DFT results

When the (311) surface of spinel CdCr2O4 [Fd-3m] is calculated with r²SCAN+U (remark: may be polar), the specific surface energy is 1.74 J/m².
When the M-fergusonite dysprosium tantalate (010) surface is calculated with r²SCAN, the specific surface energy is 0.83 J/m².
When the triclinic AuSn8W7O32 (001) surface [P1, #1] is calculated with r²SCAN (remark: may be polar), the specific surface energy is 0.39 J/m².
We ran r²SCAN on the (011) surface plane of monoclinic silver tellurite (Ag2TeO3) [P2_1/c, #14] and found that its specific surface energy is 0.31 J/m².